Calculated properties

At the LAK on r2SCAN geometries level, an O atom (bonded to 1 In, 1 Ga and 2 Zn at 1.87 to 2.23 Å) in low-density non-crystalline InGaZnO4 (mass density 4.75 g/cm³) (defect-free, melt-quenched sample 1) (remark: such values missed their lab check; a learned potential made the glass) shows a quadrupole coupling C_Q of ¹⁷O of 3.11 MHz.